Computed values

When Hf$_{3}$Al$_{2}$ in P4$_{2}$/mnm, tetragonal is calculated with r²SCAN, the magnetic moment is 0.00 μB per atom.
We ran r²SCAN on U$_{2}$TcN$_{2}$ in I4/mmm, tetragonal and found that its magnetic moment is 0.59 μB per atom.
When ordered Cd$_{0.2}$Zn$_{0.8}$S in I$\bar{4}$, tetragonal is calculated with r²SCAN+rVV10, the magnetic moment is 0.00 μB per atom.
When DyGaAl in P$\bar{6}$m2, hexagonal is calculated with r²SCAN (remark: 4f moments left out), the magnetic moment is 0.00 μB per atom.
We ran r²SCAN on Hf$_{3}$Rh$_{4}$Si$_{4}$ in Immm, orthorhombic and found that its magnetic moment is 0.00 μB per atom.
When V$_{7}$Ge in Pm$\bar{3}$, cubic is calculated with GGA-PBEsol, the magnetic moment is 0.00 μB per atom.
We ran r²SCAN on Y5Te7 in C2/m and found that its magnetic moment is 0.00 μB per atom.
When Y$_{3}$Cu$_{5}$ in Cmcm, orthorhombic is calculated with r²SCAN, the magnetic moment is 0.00 μB per atom.